Simulation summary

[rev-vdW-DF2] α-cristobalite SiO2(101) with 4.9 single silanols per nm², band of the umbrella of CH3 bonded to N (6 modes per cell) at the reacting site after the step Ge-O-H* + Hf(NMe2)4 → Ge-O-Hf(NMe2)3* + HNMe2 (earlier: GeCl4 binds at O-H and loses Cl as HCl, then H2O replaces the grafted group's Cl with OH, releasing HCl (three times)), 1.6 nm² cell (remark: not checked against measurements; the product may have lower forms): infrared intensity (per cell, field normal to the surface) = 1.1 km/mol
[DFT (PBEsol)] clean (100) face of silicon with p(2×2)-ordered buckled dimers, band of the C-H stretch of CH bonded to two C and Hf (5 modes per cell) at the reacting site after the step HfCp(NMe2)3 → Hf(C5H5)(NMe2)2* + NMe2*, cell area 1.2 nm² (remark: not checked against measurements; the product may have lower forms; rough, from few k-points): infrared intensity (per cell, summed over both in-plane directions) = 540 km/mol
[DFT (PBEsol)] amorphous InGaZnO4 with 6.9 OH per nm², band of the rock of CH3 bonded to Si (the highest in wavenumber of 3 such; 2 modes per cell) at the reacting site before the step O-H* + O-SiMe2(NMe2)* → (O)2SiMe2* + HNMe2 (earlier: SiMe2(NMe2)2 binds at O-H and loses NMe2 as HNMe2), 1.2 nm² cell (remark: not checked against measurements; one small patch, and a learned potential made the glass): infrared intensity (per cell, field normal to the surface) = 1.9 km/mol
[DFT (PBEsol)] clean (0001) surface of ruthenium, band of the C-H stretch of CH bonded to two C and N (2 modes per cell) at the reacting site after the step SiH3(NiPr2) → SiH3* + NiPr2*, cell area 1.0 nm² (remark: not checked against measurements; the product may have lower forms): infrared intensity (per cell, field normal to the surface) = 38 km/mol